Computed values

PdCu5Au2 (space group I4/mmm); r2SCAN; mean imaginary dielectric constant ε₂ due to interband transitions at wavelengths of 800 to 2500 nm: 27
monoclinic Sc-Pt-In-Ga compound Sc₂Pt₂InGa₃ (space group Cm, monoclinic); r2SCAN; mean imaginary dielectric constant ε₂ due to interband transitions at wavelengths of 800 to 2500 nm: 28
Y6Si2AsS3 (space group C2/m); r2SCAN; mean imaginary dielectric constant ε₂ due to interband transitions at wavelengths of 800 to 2500 nm: 6.3
trigonal Sc-Cu-Ga compound Sc₃CuGa₂ (space group P3̄m1, trigonal); r2SCAN; mean imaginary dielectric constant ε₂ due to interband transitions at wavelengths of 800 to 2500 nm: 20
rhombohedral lanthanum platinum telluride (La₂PtTe) (space group R3m, rhombohedral); r2SCAN+rVV10; mean imaginary dielectric constant ε₂ due to interband transitions at wavelengths of 800 to 2500 nm: 26
La2RuB10 (space group Pbam); r2SCAN; mean imaginary dielectric constant ε₂ due to interband transitions at wavelengths of 800 to 2500 nm: 11
monoclinic Ba-Pd-Ga-Bi compound Ba₂Pd₆GaBi (space group C2/m, monoclinic); r2SCAN; mean imaginary dielectric constant ε₂ due to interband transitions at wavelengths of 800 to 2500 nm: 26
tetragonal Mn-Ag-Au compound MnAg₃Au₄ (space group I4/mmm, tetragonal); r2SCAN; mean imaginary dielectric constant ε₂ due to interband transitions at wavelengths of 800 to 2500 nm: 22
tetragonal titanium gold silicide (Ti₂AuSi₂) (space group P4/mbm, tetragonal); r2SCAN; mean imaginary dielectric constant ε₂ due to interband transitions at wavelengths of 800 to 2500 nm: 30
Hf2ZrAgN (space group P4/mmm); r2SCAN; mean imaginary dielectric constant ε₂ due to interband transitions at wavelengths of 800 to 2500 nm: 16
Zr2Rh2Zn (space group Immm); r2SCAN; mean imaginary dielectric constant ε₂ due to interband transitions at wavelengths of 800 to 2500 nm: 36
rhombohedral Y₈GaP₃Se₄ (space group R3̄m, rhombohedral); r2SCAN; mean imaginary dielectric constant ε₂ due to interband transitions at wavelengths of 800 to 2500 nm: 11
tetragonal hafnium titanium arsenide (HfTiAs) (space group P4/nmm, tetragonal); r2SCAN; mean imaginary dielectric constant ε₂ due to interband transitions at wavelengths of 800 to 2500 nm: 29
Hf2CoRh (space group P4/mmm); r2SCAN; mean imaginary dielectric constant ε₂ due to interband transitions at wavelengths of 800 to 2500 nm: 23
orthorhombic zirconium palladium silicide (Zr₂Pd₃Si₄) (space group Cmce, orthorhombic); r2SCAN; mean imaginary dielectric constant ε₂ due to interband transitions at wavelengths of 800 to 2500 nm: 32
rhombohedral Zr₇PS₁₂ (space group R3̄, rhombohedral); r2SCAN; mean imaginary dielectric constant ε₂ due to interband transitions at wavelengths of 800 to 2500 nm: 2.2
SrAl2 (space group Imma); r2SCAN; mean imaginary dielectric constant ε₂ due to interband transitions at wavelengths of 800 to 2500 nm: 25
orthorhombic La-Ru-Ga compound La₂Ru₂Ga (space group Cmce, orthorhombic); r2SCAN; mean imaginary dielectric constant ε₂ due to interband transitions at wavelengths of 800 to 2500 nm: 32
orthorhombic Nb-Cu-Zn-Ga compound NbCuZnGa (space group Pmmm, orthorhombic); r2SCAN; mean imaginary dielectric constant ε₂ due to interband transitions at wavelengths of 800 to 2500 nm: 20
monoclinic Pd-Au-Al compound PdAu₈Al₂ (space group C2/m, monoclinic); r2SCAN; mean imaginary dielectric constant ε₂ due to interband transitions at wavelengths of 800 to 2500 nm: 37
orthorhombic Ta-Fe-Ru-Ir compound TaFeRuIr (space group Pmmm, orthorhombic); r2SCAN; mean imaginary dielectric constant ε₂ due to interband transitions at wavelengths of 800 to 2500 nm: 43
tetragonal Rh-Ga-Al compound Rh₃GaAl₂ (space group P4/mmm, tetragonal); r2SCAN; mean imaginary dielectric constant ε₂ due to interband transitions at wavelengths of 800 to 2500 nm: 19
rhombohedral La-Mg-Cu-Sn compound LaMg₂Cu₂Sn₂ (space group R3̄m, rhombohedral); r2SCAN; mean imaginary dielectric constant ε₂ due to interband transitions at wavelengths of 800 to 2500 nm: 17
orthorhombic samarium ruthenium germanide (Sm₃Ru₂Ge₂) (space group Pbcm, orthorhombic); r2SCAN; mean imaginary dielectric constant ε₂ due to interband transitions at wavelengths of 800 to 2500 nm: 37